First-principles data

According to r²SCAN, C substituting for P in Mg3Rb2GeP4 (space group C222, No. 21) (1-in-16 replacement) has a substitutional energy of 3.47 eV.
At the PET-OMat-S (machine-learned potential) level, P substituting for Sb (next to 2 Y and 4 Zr) in Y2ZrSb3 (space group I4/mmm) (1 in 15) shows a substitutional energy of -1.32 eV.